DFT results

Task: estimate the r2SCAN with HSE06 band edges result for substitutional S on the O site in C-type dysprosium sesquioxide (remark: further charges may be stable; 4f levels left out).
Answer: (+4/+2) CTL above the VBM 0.92 eV, (+4/+2) CTL below the CBM 4.57 eV, (+2/0) CTL above the VBM 1.65 eV, (+2/0) CTL below the CBM 3.83 eV, (0/-1) CTL above the VBM 5.15 eV and (0/-1) CTL below the CBM 0.33 eV